When a (001)-oriented surface of BaMg2Se3 (space group Immm) (Mg termination above Se, from the bulk band edges) is calculated with HSE06, the E_vac − E_CBM is 2.9 eV.